At the PBEsol level, Al4P3As (R3m) (+1% uniaxial strain along [11-20], other dimensions held) shows a mean distance to the nearest neighbour of 2.382 Å, a shortest distance from Al to its first shell of neighbours of 2.373 Å and a longest distance from Al to its first shell of neighbours of 2.459 Å.

At the PBEsol level, TaNbO5 (P2/m) (+1.5% biaxial strain in the (001) plane, other dimensions held) shows a mean distance to the nearest neighbour of 1.944 Å, a shortest distance from O to its first shell of neighbours of 1.886 Å and a longest distance from O to its first shell of neighbours of 2.173 Å.

At the rev-vdW-DF2 level, tolbachite (copper(II) chloride) (+3% shear strain between [100] and [010]) shows a mean distance to the nearest neighbour of 2.284 Å, a shortest distance from Cu to its first shell of neighbours of 2.284 Å and a longest distance from Cu to its first shell of neighbours of 2.290 Å.

According to PBEsol, Ge3Si3N8 (C2) (+4.5% biaxial strain in the (100) plane, other dimensions held) has a mean distance to the nearest neighbour of 1.811 Å, a shortest distance from Ge to its first shell of neighbours of 1.886 Å and a longest distance from Ge to its first shell of neighbours of 1.922 Å.

At the PBE level, RuGe (P213) (on the lattice of CoGe) shows a mean distance to the nearest neighbour of 2.395 Å and a mean distance from the Ru site to its 13 nearest neighbours of 2.652 Å.

According to LDA, TiNbAlC (P-3m1) (+2.4% uniaxial strain along [1-100], other dimensions held) has a mean distance to the nearest neighbour of 2.307 Å, a shortest distance from Nb to its first shell of neighbours of 2.154 Å and a longest distance from Nb to its first shell of neighbours of 2.172 Å.

At the PBE level, ReNiP (Pnma) (on the lattice of MnNiP) shows a mean distance to the nearest neighbour of 2.266 Å and a mean distance from the Re site to its 13 nearest neighbours of 2.647 Å.

At the r2SCAN level, RbAu4Al6 (P-6m2) (on the lattice of RbAu4In6) shows a mean distance to the nearest neighbour of 2.937 Å and a mean distance from the Al site to its first shell of neighbours of 3.057 Å.

At the LDA level, a freestanding sheet of antimony telluride (+1% biaxial strain in its plane) shows a mean distance to the nearest neighbour of 3.007 Å, a height between the outermost atoms of 7.246 Å, a shortest distance from Te to its first shell of neighbours of 2.976 Å and a longest distance from Te to its first shell of neighbours of 3.130 Å.

According to PBE, LaLuH6 (R-3m) (on the lattice of LaCeH6) has a mean distance to the nearest neighbour of 2.269 Å and a mean distance from the Lu site to its 8 nearest neighbours of 2.291 Å.

At the PBEsol level, wurtzite gallium arsenide (P63mc) (-2.4% uniaxial strain along [1-100], other dimensions held) shows a mean distance to the nearest neighbour of 2.431 Å, a shortest distance from As to its first shell of neighbours of 2.431 Å and a longest distance from As to its first shell of neighbours of 2.459 Å.

At the PBEsol level, Cu3PS2Se2 (C2) (+6.75% shear strain between [100] and [010]) shows a mean distance to the nearest neighbour of 2.203 Å, a shortest distance from Se to its first shell of neighbours of 2.269 Å and a longest distance from Se to its first shell of neighbours of 2.441 Å.

At the PBEsol level, TiIn (P4/mmm) (+1.5% uniaxial strain along [100], other dimensions held) shows a mean distance to the nearest neighbour of 2.958 Å, a shortest distance from In to its first shell of neighbours of 2.958 Å and a longest distance from In to its first shell of neighbours of 3.002 Å.

At the PBE level, a freestanding sheet of CdZnI4 shows a mean distance to the nearest neighbour of 2.913 Å, a height between the outermost atoms of 3.386 Å, a lattice constant a of 4.210 Å, a lattice constant b of 7.322 Å and a mean distance from the I site to its 3 nearest neighbours of 2.955 Å.

According to PBE, AgMo3 (R-3m) (on the lattice of CoMo3) has a mean distance to the nearest neighbour of 2.669 Å and a mean distance from the Ag site to its 8 nearest neighbours of 2.674 Å.

At the PBEsol level, Cs2SnPbCl6 (P4/mmm) (+2% biaxial strain in the (001) plane, other dimensions held) shows a mean distance to the nearest neighbour of 3.029 Å, a shortest distance from Cs to its first shell of neighbours of 3.941 Å and a longest distance from Cs to its first shell of neighbours of 4.016 Å.

According to PBEsol, Ag3In3SnSb (Pmm2) (+2.4% uniaxial strain along [010], other dimensions held) has a mean distance to the nearest neighbour of 2.908 Å, a shortest distance from Ag to its first shell of neighbours of 2.832 Å and a longest distance from Ag to its first shell of neighbours of 3.184 Å.

According to PBEsol, R-niobium pentoxide (+1.5% uniaxial strain along [010], other dimensions held) has a mean distance to the nearest neighbour of 1.868 Å, a shortest distance from Nb to its first shell of neighbours of 1.788 Å and a longest distance from Nb to its first shell of neighbours of 2.184 Å.

According to PBEsol, a freestanding sheet of germanium selenide (+1.5% biaxial strain in its plane) has a mean distance to the nearest neighbour of 2.501 Å, a height between the outermost atoms of 2.616 Å, a shortest distance from Ge to its first shell of neighbours of 2.501 Å and a longest distance from Ge to its first shell of neighbours of 2.677 Å.

At the PBEsol level, Ca2HfZrO6 (I4/m) (on the lattice of Sr2HfZrO6) shows a mean distance to the nearest neighbour of 2.170 Å and a mean distance from the Ca site to its 8 nearest neighbours of 2.696 Å.

According to PBE, La3Ti2AlO9 (P-3m1) (+1.5% shear strain between [0001] and [11-20]) has a mean distance to the nearest neighbour of 2.080 Å, a shortest distance from Al to its first shell of neighbours of 1.885 Å and a longest distance from Al to its first shell of neighbours of 1.912 Å.

According to r²SCAN+rVV10, W2Mo2SeTe7 (Pm) (+6.75% shear strain between [010] and [001]) has a mean distance to the nearest neighbour of 2.708 Å, a shortest distance from Se to its first shell of neighbours of 2.629 Å and a longest distance from Se to its first shell of neighbours of 2.716 Å.

At the PBEsol level, 2H-silicon carbide (P63mc) (+2% biaxial strain in the (11-20) plane, other dimensions held) shows a mean distance to the nearest neighbour of 1.905 Å, a shortest distance from Si to its first shell of neighbours of 1.905 Å and a longest distance from Si to its first shell of neighbours of 1.934 Å.

At the PBEsol level, CrVCN (Pm) (on the lattice of CrHfCN) (remark: doubtful) shows a mean distance to the nearest neighbour of 2.010 Å and a mean distance from the V site to its 6 nearest neighbours of 2.166 Å.